Simulation summary

Within r²SCAN, Ba2Ag4In3Sn (P-4m2) is found to have a permittivity at 633 nm (ε1) of -11 and a permittivity at 633 nm (ε2) of 14.